- tetragonal WHfO5 (I4mm, tetragonal): PBE calculated energy band gap 1.55 eV